DFT results

Within PBEsol ΔSCF on r²SCAN+rVV10 geometries, a surface Cu atom (bonded to 9 Cu, and to C and Co of the adsorbate; 0.1 Å above the adsorbate-free surface's top heavy atom; one of 2 alike) beside the adsorbed product of the step CCTBA → CO* + C11H10Co2O5* (CCTBA dissociates at its Co-C bond) on bare Cu(111) (coverage 1.14 per nm²) (remark: its lab check passed, but had no case like this; the product may have lower forms) is found to have a Cu 2p3/2 binding energy (referenced to the Fermi level, calibrated to one measured line) of 932.83 eV and a ΔBE(Cu 2p3/2) vs. the substrate peak of 0.02 eV.